Computed values

Ti self-diffusion in bulk hcp Ti; DFT-PBEsol (remark: the same calculation in r2SCAN missed its lab check); formation energy of the Ti self-interstitial: 2.37 eV